First-principles data

r2SCAN predicts that Nb2P3 (Cmcm, orthorhombic) has a density of states within about 0.2 eV of the Fermi level of 0.494 states/eV per atom.

HSE06 predicts that HfZrB4 (P6/mmm) (-2% biaxial strain in the (10-10) plane) has a density of states within about 0.2 eV of the Fermi level of 0.089 states/eV per atom, an energy relative to the unstrained cell of 17.01 meV/atom and a mean in-plane stress, positive in tension of -14.04 GPa.

r2SCAN gives ZrIrNiSn (R3m, rhombohedral) (+2.4% strain along the [11-20] axis, no transverse cell relaxation) a density of states within about 0.2 eV of the Fermi level of 0.707 states/eV per atom, a mean Fermi velocity of 3.309 10⁵ m/s, an energy relative to the unstrained cell of 5.301 meV/atom and a uniaxial stress, positive in tension of 5.023 GPa.

vdW-DF3-opt1 predicts that Y3Ru2Zn4 (C2/m, monoclinic) (+3% equibiaxial strain in (001)) has a density of states within about 0.2 eV of the Fermi level of 0.646 states/eV per atom.